crystal & space group & theory & remark & energy relative to the composition-weighted average of AgCl and AgI in their Fm$\bar{3}$m forms [meV per atom] \\
\hline
Ag4ICl3 & Pm-3m & HSEsol & doubtful: it includes the strain energy of another functional's geometry & 19.41 \\
ordered AgI$_{0.75}$Cl$_{0.25}$ & Pm$\bar{3}$m & r2SCAN & doubtful: the cell and its end members may not have kept one structure & 19.47 \\
ordered AgI$_{0.5}$Cl$_{0.5}$ & P4/mmm & r²SCAN+D3(BJ) & doubtful: the cell and its end members may not have kept one structure & 26.31 \\